Computed values

- 3-atom Ni cluster on bare NiSi(010), in the setting Pnma, whose b is the shortest axis, putative ground state, reactive adsorption included: RPBE (remark: the same calculation in r2SCAN+rVV10 missed its lab check; may include a change of the surface itself; it reacts with the surface, and a lower structure may well be missing; the thin slab distorts; the surface is metastable, as it has a lower form) Eb/n relative to isolated adatoms (positive = attractive) 0.07 eV, excess energy per atom relative to the bulk metal -0.66 eV, per-atom atomisation energy of the adsorbed cluster into gas-phase atoms, leaving the clean slab 4.79 eV
- bond scission of adsorbed HCN that gives CH* and N* on iridium (111): rev-vdW-DF2 (remark: not checked against measurements) reaction energy for separately adsorbed reactants and products -0.89 eV
- zinc-blende SiGe, interstitial B, an ordered alloy, charge 0, spin 1/2, about Cs symmetry, nucleus: Si with 4 Ge at 2.40 to 2.46 Å, 5.85 Å from the atom with the most spin: r²SCAN on HSE06 geometries (remark: this charge is never the stable one; the isotropic part lacks core polarization) Si-29 contact hyperfine constant -61.5 MHz, anisotropic part b of the silicon-29 hyperfine interaction (where A∥ = a + 2b) -4.32 MHz
- adsorbate-free CoSi2(111) slab with a Si–Co–Si surface trilayer, etch step NF3(g) → F (on 1 Si) + NF2 (near the surface, with no covalent bond to it) (NF3 breaking its N-F bond), periodic surface cell, 1.10 nm² in area: transition-state theory on RPBE//r²SCAN+rVV10 (remark: not checked against measurements; the path was followed in a higher electronic state) log10 of the pseudo-first-order rate constant in s⁻¹ per free site, from the gas at 1 Torr and 25 °C -2.2, log10 of the pseudo-first-order rate constant in s⁻¹ per free site, from the gas at 1 Torr and 250 °C 0.2, log10 of the pseudo-first-order rate constant in s⁻¹ per free site, from the gas at 1 Torr and 600 °C 1.7
- zinc-blende InAs (F-43m), Sc on In's site, neutral: r²SCAN + T-matrix and Boltzmann transport (remark: this method missed its lab check; the host's gap nearly or wholly closes in this functional) lattice contribution to the thermal conductivity at 300 K with 1 × 10¹⁷ defects per cm³ 24.2 W/(m·K), lattice thermal conductivity at 300 K for a defect concentration of 1 × 10¹⁸ cm⁻³ 24.0 W/(m·K), κL at 300 K with 1 × 10¹⁹ defects/cm³ 22.4 W/(m·K), lattice thermal conductivity κL (300 K, 1e20 defects/cm³) 15.3 W/(m·K), lattice part of the thermal conductivity at 300 K with 1 × 10²¹ defects per cm³ 6.83 W/(m·K)
- gas-phase ligand-exchange intermediate (reactants Nb(CH3O)5 + SiH2Cl2, products Nb(CH3O)4Cl + SiH2ClOCH3), spin multiplicity 1, containing both the breaking and the forming bonds: PW6B95-D3(BJ)//ωB97X-D3(BJ) (remark: not checked against measurements) 298 K enthalpy referenced to the isolated reactants -42.5 kJ mol⁻¹
- bare Ru(0001) surface relative to amorphous HfO2 with 6.7 OH nm⁻², initial uptake of HfCl4 after the inhibitor trimethylamine (100 Pa; a full layer wherever it stays), p_precursor = 10 Pa: transition-state theory on optB88-vdW//r²SCAN+rVV10 (no better than guessing on published processes) (remark: r2SCAN+rVV10 missed its lab check on sticking probabilities; first steps on ideal surfaces, not a film's selectivity; one patch of a glass that a learned potential made; this approach missed its lab check on selectivity; uptake on HfO2 may be too high; uptake on Ru(0001) is rough) log10(R_Ru(0001)/R_HfO2) for uptake at 150 °C -1.0, log10(R_Ru(0001)/R_HfO2) for uptake at 250 °C -1.9
- bond scission of adsorbed MoO2I2 that gives MoO2I* and I* on molybdenum (321): rev-vdW-DF2 (remark: it probably has a faster way to split) length of the breaking Mo-I bond in the transition state 3.27 angstrom, absolute value of the transition-state imaginary frequency, frozen slab 44 cm⁻¹, Bader charge on the adsorbate in the transition state (net) -2.22 e, zero-point energy correction to the forward activation energy -0.02 eV
- bare NiO(100) surface, etch step HF(g) → HF (on 1 Ni) (HF splitting its H-F bond, starting over Ni and O), periodic surface cell, 1.38 nm² in area: RPBE//r²SCAN+rVV10 (remark: not checked against measurements; no Hubbard U) reaction energy ΔE for the same dissociation step (most stable product found relative to the isolated reactants, possibly bonded differently than in the equation) -0.13 eV
- polar orthorhombic (space group No. 29) Hf0.5Zr0.5O2 with Mg on 3.12% of cation sites, compensating V_O on 1.56% and uncompensated V_O on 3.12% of O sites, 0 GPa, Zr16Hf15MgO61 quasirandom supercell, single configuration: r²SCAN (remark: not checked against measurements) lattice parameter a 5.238 angstrom, b-axis lattice parameter 5.048 angstrom, c-axis lattice parameter 5.078 angstrom
- AlH3 on the (111) surface of copper: RPBE//rev-vdW-DF2 (remark: the same calculation in rev-vdW-DF2 missed its lab check on binding energies; some starts fell apart, so it may be short-lived) harmonic Gibbs free energy of adsorption at 10 Pa and 200 °C -0.01 eV, harmonic Gibbs free energy of adsorption at 10 Pa and 300 °C 0.23 eV, harmonic Gibbs free energy of adsorption at 10 Pa and 400 °C 0.46 eV
- Hf(MeCp)2Me(OMe) adsorbed on hydroxylated anatase TiO2(001), with 4.7 terminal OH per nm², undissociated, 0.39 molecules/nm²: r²SCAN+rVV10 (remark: the real surface's reconstruction is left out) smallest H-acceptor separation among surface-donated O-H···O hydrogen bonds 1.40 angstrom, largest change in Hf–O bond distance upon adsorption 0.108 angstrom, largest change in Hf–C bond distance upon adsorption -0.046 angstrom, largest change in C–O bond distance upon adsorption 0.038 angstrom
- the gas-phase dissociation Hf(OtBu)3⁺ → Hf(OtBu)2 + OtBu⁺ (rearranged): ωB97M-V//ωB97X-D3(BJ) (remark: not checked against measurements) fragmentation energy at 0 K 5.12 eV
- Si substituting for Cu at the coincidence interface of Al-terminated θ-CuAl2(001) with O-terminated α-quartz SiO2(0001), areal solute density 1/1.08 nm⁻², commensurate 3:5 surface cells, θ = 15°, ε(SiO2) = 3.5%, -0.4%: GGA-PBEsol (remark: not checked against measurements; an idealized interface, with no sites tried inside the SiO2; the partner has distorted) E_seg,min (from a substitutional site in bulk CuAl2, negative if bound) -0.23 eV
- amorphous InGaZnO4, O atom (bonded to 2 In and 1 Zn; 2.44 Å from the defect) at interstitial H (charge -1; as a hydroxyl; nearest metals Zn at 2.3 Å, Zn at 2.5 Å, Zn at 2.6 Å, In at 2.7 Å and Ga at 3.3 Å): r²SCAN (remark: not checked against measurements; a learned potential made the glass; it may ionize in a larger cell; metals trap two of the electrons, and in HSE06 such forms are almost never as stable as charge +1; without the cell's charged background, about 0.2 eV higher per unit of positive charge; with the core hole its sign may differ) O 1s BE shift (initial state only) vs. mean O BE of the defect-free film -0.70 eV, initial-state contribution to the O 1s binding energy shift, referenced to the same atom with no defect present -0.24 eV
- free-standing 2H-WSe2 monolayer containing Ru_W beside V_Se: HSE (remark: such sites, shapes and spins missed their lab check) total spin moment, charge state +1 1 μ_B, minimum Ru–Se distance for defect charge +1 2.44 angstrom, Bader charge of the Ru atom in charge state +1 0.14 e, total spin moment, charge state 0 0.0 μ_B, minimum Ru–Se distance for defect charge 0 2.43 angstrom, Bader charge of the Ru atom in charge state 0 0.17 e
- Si(100)-(2×1), with one NH2 and one H on each dimer, and every NH2 on the same side of the row, Cl atom (bonded to Mo; one of 2 alike) of intact adsorbed MoO2Cl2, coverage 0.85 per nm²: r²SCAN+rVV10 (remark: at best metastable, as a reacted form is lower) r(Cl-Mo) 2.42 angstrom, vertical position with respect to the top non-H surface atom prior to adsorption 1.5 angstrom
- ZrO2 in space group Pca2₁ (No. 29), (111)-oriented layer strained biaxially by -2%, whole-crystal polarization flip where former spacer layers turn polar and former polar layers turn into spacers: GGA-PBEsol (remark: not checked against measurements) polarization reversal barrier 32.5 meV per formula unit, spontaneous polarization Ps (half the switched charge along c) 58.6 μC/cm²
- HfO2 (0 1 0) (P21/c), baddeleyite structure, axes a < b < c, β = 100°, 15.5 Å slab, relaxed in the 1×1 cell, cut between atomic planes 0.08 Å apart, with O outermost on both sides, for the O atom 1.87 Å below the outermost atom: r²SCAN (remark: may depend on the slab's thickness; the slab may have begun to change phase, so it may depend on the thickness) outward displacement from the ideal bulk position 0.35 angstrom, in-plane displacement from the bulk position 0.27 angstrom, net Bader charge -1.37 e, minimum O-Hf distance 2.122 angstrom
- wz-CoO(0001) with 5.7 bridging OH nm⁻², as a model of the native oxide on cobalt, reaction O-H* + Hf(OiPr)4 → O-Hf(OiPr)3* + iPrOH (Hf(OiPr)4 = tetraisopropoxohafnium), 1.40 nm² periodic slab, gas held at 10 Pa: transition-state theory on r²SCAN+rVV10 (remark: this method missed its lab check on sticking probabilities) log10(k_rev/s⁻¹) at 250 °C 12.5, decadic logarithm of the reaction probability per incident molecule at 250 °C 0.0
- Hf(HBr)(NH2)Br* dissociation into Hf(NH2)Br* and HBr* on the Hf/N-terminated HfN(100) surface: harmonic transition-state theory on rev-vdW-DF2 (remark: this method missed its lab check on barriers; the program warned about an electronic state; freeing the products takes more than this barrier; only an estimate, as no saddle converged; a reactant or product has no intact minimum) log10 of the rate constant of the forward reaction in s⁻¹ at 200 °C 11.3, log10 of the rate constant of the forward reaction in s⁻¹ at 300 °C 11.5, log10 of the rate constant of the forward reaction in s⁻¹ at 400 °C 11.7
- In-Ga-Zn oxide (amorphous, 4:1:1 metal atomic ratio), O atom (bonded to 3 In and 1 Zn; 3.44 Å from the defect) at an O vacancy (charge 0; the missing O was bonded to 3 In; nearest metals In at 1.5 Å, In at 1.9 Å, In at 2.9 Å, In at 3.5 Å and In at 3.7 Å): HSE06 on r²SCAN geometries (remark: such values missed their lab check; a learned potential made the glass; the structure isn't a minimum in HSE06) C_Q (e²qQ/h) of ¹⁷O 1.74 MHz
- Si/Ru(10-15) adlayer system with atomic Si, slab area 1.35 × 10⁻¹⁴ cm² per cell: optB88-vdW//rev-vdW-DF2 adlayer formation energy per adsorbate at 14.8/nm², with gaseous SiH4 and H2 as reference states -1.07 eV
- m-phase Hf0.75Zr0.25O2 with P21/c symmetry, 0 GPa, Hf24Zr8O64 quasirandom supercell, single configuration: HSE06 on r²SCAN+rVV10 geometries (remark: not checked against measurements) HOMO energy relative to the polar Pca2_1 phase, anion-aligned 0.03 eV, CBM relative to the polar Pca21 phase's CBM, anion-aligned -0.28 eV
- α-quartz SiO2 (P3221), interstitial O, charge +1, C1 symmetry: r²SCAN bond length r(O–O) in the defect center 1.332 angstrom, total spin magnetic moment 1 μ_B
- Mg + Hf system (two neutral atoms in free space), zero of energy at infinitely separated atoms, lowest electronic state obtained: scalar-relativistic Hartree-Fock (remark: not checked against measurements; lacks spin-orbit coupling, which matters here) energy relative to the separated atoms at R = 2.6 Å 0.721 eV, energy relative to the separated atoms at R = 2.8 Å 0.438 eV
- BaTiO3 perovskite, (001) film clamped to the lattice of SrRuO3, space group P4mm, pseudocubic axes a ≤ b, single domain at 0 K and fixed strain: GGA-PBEsol (remark: the same calculation in r2SCAN+rVV10 missed its lab check; the cell is polar, so this may be a frozen ferroelectric's response) mean static relative permittivity 119, static out-of-plane permittivity 22.7, static dielectric constant along a 167, total (electronic + ionic) dielectric constant along b 167, static dielectric tensor component εcc 22.7
- F overlayer of adatoms on Si-terminated TaSi2(10-12), slab area 1.53 × 10⁻¹⁴ cm² per cell: rev-vdW-DF2 work function of the adsorbate-covered surface at 0.7 per nm² 5.18 eV, mean Bader partial charge summed over each adsorbate, at 0.7 adsorbates per square nanometer -0.87 e, work function of the adsorbate-covered surface at 2.0 per nm² 5.26 eV, mean Bader partial charge summed over each adsorbate, at 2.0 adsorbates per square nanometer -0.86 e, work function of the adsorbate-covered surface at 5.9 per nm² 5.85 eV, mean Bader partial charge summed over each adsorbate, at 5.9 adsorbates per square nanometer -0.86 e
- gaseous MoOS⁺, cation of: oxosulfidomolybdenum: ωB97M-V//ωB97X-D3(BJ) 2S+1 (ground state) 2
- Al(CH3CH(CH2)CH3) adsorbed on Al-terminated θ-CuAl2(001): rev-vdW-DF2 nearest surface Cu distance from adsorbate Al 2.48 angstrom, nearest-neighbor distance from adsorbate Al to surface Al 2.67 angstrom, Al–C bond length in the adsorbate 2.01 angstrom, r_max(C–C), adsorbate-internal bonds 1.54 angstrom
- anatase polymorph of TiO2 with 1 Al and 1 Sb incorporated substitutionally at Ti sites for every 8 formula units, lowest in energy of the arrangements tried, relaxed to σij = 0, P-42m space group, indexed on the ideal anatase cell with a ≤ b: r²SCAN+rVV10 (remark: not checked against measurements) lattice parameter a 3.765 angstrom, unit cell parameter b 3.765 angstrom, c-axis lattice constant 9.614 angstrom, cell volume per formula unit 34.06 Å3
- gas-phase reaction MoH2Cp2 + Si(OH)(OSiH3)3 → MoHCp2(OH) + SiH(OSiH3)3, second reactant: a molecular model of a lone silanol; surface modeled: silica: r²SCAN-D4//ωB97X-D3(BJ) (remark: not checked against measurements) enthalpy of reaction at 298 K 139.8 kJ mol⁻¹